First-principles data

MgIr₂Si (space group Fm3̄m, #225), (110) slab, 6.3 Å slab by optB88-vdW (remark: doubtful: it includes the strain energy of another functional's geometry) → surface energy 1.34 J/m²
TiW (space group P2₁/m, #11), (001) slab, 10.3 Å slab by PET-MAD-S 1.6 (machine-learned potential) → surface energy 2.71 J/m²
WMo₂N₃ (space group P6̄m2, #187), (112̄0) slab, 4.3 Å slab by PET-MAD-S 1.6 (machine-learned potential) → surface energy 2.38 J/m²
AgGaO₂ (space group P3m1, #156), (112̄0) slab, 8.0 Å slab by DFT-PBE (remark: doubtful: the cells may differ in a second way, such as a distortion that only some of them made, so their differences needn't come from the stated change) → surface energy -0.19 J/m²
CuTaO₃ (space group R3̄c, #167), (112̄0) slab, 10.3 Å slab by RPBE (remark: doubtful: it includes the strain energy of another functional's geometry) → surface energy 0.59 J/m²
In₂GaAs₃ (space group Imm2, #44), (100) slab, 8.4 Å slab by PET-OMat-S (machine-learned potential) → surface energy 0.46 J/m²
ZnSiN₂ (space group R3m, #160), (112̄0) slab, 7.7 Å slab by PBEsol+D3(BJ) (remark: doubtful: it includes the strain energy of another functional's geometry) → surface energy 1.87 J/m²
ThSi2-type BaGe2 (space group I41/amd), (110) surface, 6.7 Å film by PW91 (remark: doubtful: it includes the strain energy of another functional's geometry) → surface energy 0.47 J/m²
InAgTe2 (space group P-421m), (100) surface, 11.0 Å film by PET-OMAD-S (machine-learned potential) → surface energy 0.25 J/m²
MoPt2-type VPt₂, (001) slab, 8.4 Å slab by MEAM (force field) → surface energy 2.90 J/m²
MgAl₂N₂ (space group R3̄m, #166), (112̄0) slab, 6.1 Å slab by DFT (LDA) (remark: doubtful: it includes the strain energy of another functional's geometry) → surface energy 2.15 J/m²
Mg2LaNi (space group Cmcm), (001) surface, 8.2 Å film by DFT-PBEsol → surface energy 1.04 J/m²
211 MAX phase Ti₂AlC, (101̄0) slab, 13.3 Å slab by PET-MAD-S 1.6 (machine-learned potential) → surface energy 2.82 J/m²
WMoSi₄ (space group Cmme, #67), (110) slab, 7.8 Å slab by DFT-PBEsol → surface energy 2.80 J/m²
PdNiGe₂ (space group P2₁/m, #11), (010) slab, 7.0 Å slab by vdW-DF (remark: doubtful: it includes the strain energy of another functional's geometry) → surface energy 1.15 J/m²
orthorhombic NiGe (space group Pnma, #62), (100) slab, 8.1 Å slab by DFT-PBE → surface energy 1.68 J/m²